Computed values

Formula & Symmetry & System & Functional & Remark & Result \\
\hline
Bi2S2Se & R-3m & - & TASK & doubtful & harmonic mean of the directional hole effective masses 1.453 m_e \\
In3Ga3STe5 & Cm & - & r2SCAN+D4 & - & harmonic mean of the directional hole effective masses 0.326 m_e \\
KCaAs & P4/nmm & - & PBEsol & doubtful: two programs disagree under PBEsol & harmonic mean of the directional hole effective masses 1.986 m_e \\
Sc2Bi2Sb2Te9 & Cm & sheet, 2 layers & rVV10 & - & harmonic mean of the directional hole effective masses 0.575 m_e \\
In3AlP2As2 & Cmm2 & - & LDA & - & harmonic mean of the directional hole effective masses 0.113 m_e \\
Sb2S2Te & R-3m & - & PBEsol+D3 & doubtful: it relaxed to a cell whose proportions differ from the given one's by over 8% & harmonic mean of the directional hole effective masses 0.104 m_e; Hill-averaged shear modulus GH 31.40 GPa; Young's modulus E in the Hill approximation 78.66 GPa; elastic stiffness constant C11 99.48 GPa; elastic stiffness constant C12 32.46 GPa \\
SiGeO4 & C222_1 & - & PBEsol & - & harmonic mean of the directional hole effective masses 2.587 m_e; mixing enthalpy with respect to P212121 SiO2 and P212121 GeO2 13.58 meV/atom \\
Cs3Bi3S3TeSe2 & Cm & - & HSE06 & doubtful & harmonic mean of the directional hole effective masses 0.779 m_e \\
Rb2AgCl7 & C2/m & - & PBEsol & - & harmonic mean of the directional hole effective masses 2.042 m_e; Hill-averaged shear modulus GH 4.60 GPa; Young's modulus E in the Hill approximation 12.24 GPa; Hill-averaged Poisson ratio 0.330; longitudinal acoustic velocity (polycrystalline average) 2.463 km/s \\
Ta2O3 & R-3 & - & PBEsol & - & harmonic mean of the directional hole effective masses 3.243 m_e \\
KSnFI2 & P21/m & - & rVV10 & - & harmonic mean of the directional hole effective masses 0.907 m_e; Hill-averaged shear modulus GH 8.23 GPa; Young's modulus E in the Hill approximation 21.22 GPa; Hill-averaged Poisson ratio 0.289 \\
Ba3Sr3TiO8 & C2/m & - & PBEsol & doubtful & harmonic mean of the directional hole effective masses 0.940 m_e \\
Ba2Ca2Ag4TeS3F4 & I4mm & - & r2SCAN & - & harmonic mean of the directional hole effective masses 0.746 m_e; mixing enthalpy with respect to P4mm BaCaAg2Te2F2 and P4mm BaCaAg2S2F2 27.31 meV/atom \\
Li4CuNBr2 & Immm & - & HSE06 & doubtful & harmonic mean of the directional hole effective masses 1.191 m_e \\
niobium oxide dibromide & P-1 & - & r2SCAN & doubtful & harmonic mean of the directional hole effective masses 6.292 m_e \\
Pb2Sn2Se2STe & Amm2 & - & LDA & doubtful: the gap is so narrow that the bands may be inverted & harmonic mean of the directional hole effective masses 0.153 m_e \\